crystal & symmetry & case & functional & remark & result \\
\hline
HfSTe & R-3m, no. 166 & pressurized to 6 GPa & r2SCAN+rVV10 & - & density of states within about 0.2 eV of the Fermi energy 0.216 states/eV per atom \\
VTaGe & I4/mmm, no. 139 & - & MS2 & - & density of states within about 0.2 eV of the Fermi energy 0.763 states/eV per atom \\
CoGaAl & P42/mmc & +1% uniaxial strain along [001] & LDA (VWN) & - & density of states within about 0.2 eV of the Fermi energy 0.513 states/eV per atom \\
BaLaFeNbO$_6$ & Cm, no. 8 & - & DFT-r2SCAN & - & density of states within about 0.2 eV of the Fermi energy 0.320 states/eV per atom; spin polarisation near the Fermi level -100 %; largest on-site spin moment 3.737 Bohr magnetons \\
NpRh$_2$Ge$_2$ & I4/mmm, no. 139 & - & BEEF-vdW & doubtful: the cells may be in different spin or electronic states, so their differences needn't come from the stated change & density of states within about 0.2 eV of the Fermi energy 1.626 states/eV per atom; spin polarisation near the Fermi level 71.05 %; largest on-site spin moment 3.961 Bohr magnetons \\
Fe$_3$CoNi$_4$ & P4/mmm, no. 123 & - & OFR2 & - & density of states within about 0.2 eV of the Fermi energy 0.648 states/eV per atom; spin polarisation near the Fermi level -48.70 %; largest on-site spin moment 2.665 Bohr magnetons \\
SbAl$_3$N$_2$P$_2$ & P3m1, no. 156 & - & DFT (LDA) & - & density of states within about 0.2 eV of the Fermi energy 0.198 states/eV per atom \\
U$_2$W & I4/mmm, no. 139 & - & DFT-HSE06 & - & density of states within about 0.2 eV of the Fermi energy 1.488 states/eV per atom; mean Fermi velocity ⟨v$_F$⟩ 3.215 10⁵ m/s \\